Calculated properties

At the HSE06 level, a regular Si-Si bond with added H and F near the interface of SiO2 on Si0.75Ge0.25(001) strained to Si (1.6 Å into the Si0.75Ge0.25 from interface 1) (remark: one site in one model; shallow levels aren't counted; its depth differs with its charge) shows a stable charge across the gap of Si0.75Ge0.25 of 0.00 e.